Simulation summary

Compound, Space group, Case, Method, Remark, Result, observed
Cs₂RuO₄, Pnma, -, r²SCAN, -, largest atomic magnetic moment 0.79 μB; net magnetization 0.00 T; energy of the lowest non-ferromagnetic order relative to the ferromagnetic state -3 meV per magnetic atom, -
AgTaF₆, R3̄, (011̄2) surface plane, r2SCAN+rVV10, -, surface energy σ 0.2 J/m2, -
Ga2SbAs, I-42d, -, r²SCAN, -, modulus of elasticity in shear 40 GPa; Young's modulus of elasticity 100 GPa, -
Ti2Si2O7, C2/m, -, HSE06, -, HSE06 bulk modulus 178.8 GPa; shear modulus (HSE06) 75 GPa; E (HSE06) 198 GPa, -
CaMg₂P₂, P3̄m1, -, AFQMC on the volume (with the RPA's size correction and r2SCAN+rVV10's curve), -, auxiliary-field QMC bulk modulus B 59.5 GPa; equilibrium volume V0 from auxiliary-field QMC 21.41 Å³ per atom, -
K₂NaAlAs₂, Ibam, -, r²SCAN, -, cell volume per atom 27 Å³ per atom, -
Ti₃Te₄, P6₃/m, -, r²SCAN, the magnetic order is undecided, net magnetic moment μ 0.2 Bohr magnetons per atom, -
C₆H₃O₄N₂Cl, C2/c, -, r2SCAN+rVV10, -, net magnetic moment μ 0.0 Bohr magnetons per atom, -
Cu₆I₅Br, Cm, (111) surface plane, r2SCAN+rVV10, perhaps lowered by a distortion, surface energy σ 0.3 J/m2, -
GeSbSe, C2/m, -, r2SCAN+rVV10, -, formation energy from the elements -0.1 eV per atom, -
Sr2GdRuO6, P21/c, -, r²SCAN, -, net magnetic moment μ 0.0 Bohr magnetons per atom, -
rock-salt SrO, -, -, r2SCANh, -, formation energy from the elements -3.0 eV per atom, "formation enthalpy = -141.1 kcal/mol, or -3.059 eV/atom (NaCl type)"